Calculated properties

compound & space group & system & theory & remark & surface energy [J/m²] \\
\hline
ordered ZnS0.25Se0.5Te0.25 & R3m, no. 160 & (11-20) facet, 4.0 Å thick film & vdW-DF3-opt2 & doubtful: it includes the strain energy of another functional's geometry & 0.36 \\
Nb2Au & P4/nmm, no. 129 & (100) facet, 8.4 Å thick film & MACE-MPA-0 (machine-learned potential) & - & 1.89 \\